Calculated properties

| formula | symmetry | system | method | nearest-neighbor distance averaged over all atoms [Å] | vertical distance between the film's topmost and bottommost nuclei [Å] | min. internuclear distance [Å] |
|---|---|---|---|---|---|---|
| (010)-oriented orthorhombic cobalt ditelluride surface | Pnnm | thickness t = 12.6 Å | PBE | 2.528 | 11.43 | 2.447 |
| (11-20)-oriented Ca2SbCl surface | P3m1 | thickness t = 4.6 Å | PBEsol | 2.783 | 2.620 | 2.692 |